transition state of the gas-phase oxygen transfer Rh(EtCp) + N2O → RhO(EtCp) + N2, singlet path
functional: ωB97X-D3(BJ)
remark: spin-contaminated
N-O distance (breaking bond): 1.24 Å
N-O Mayer bond order (breaking bond): 1.51
Rh-O distance (forming bond): 3.15 Å
Rh-O Mayer bond order (forming bond): 0.09

product complex of the gas-phase oxygen transfer MoBr4 + N2O → MoOBr4 + N2, triplet
functional: ωB97X-D3(BJ)
N-O distance (bond that the reaction breaks): 4.66 Å
N-O Mayer bond order (bond that the reaction breaks): 0.00
Mo-O distance (bond that the reaction forms): 1.62 Å
Mo-O Mayer bond order (bond that the reaction forms): 2.21

barrier-top structure of the gas-phase oxygen transfer IrCl(CO)3 + N2O → IrOCl(CO)3 + N2, singlet path
functional: ωB97X-D3(BJ)
N-O distance (breaking bond): 1.67 Å
N-O Mayer bond order (breaking bond): 0.49
Ir-O distance (forming bond): 2.21 Å
Ir-O Mayer bond order (forming bond): 0.53

transition state of the gas-phase oxygen transfer WCp2 + N2O → WOCp2 + N2, triplet path
functional: ωB97X-D3(BJ)
N-O distance (breaking bond): 1.30 Å
N-O Mayer bond order (breaking bond): 1.17
W-O distance (forming bond): 2.47 Å
W-O Mayer bond order (forming bond): 0.35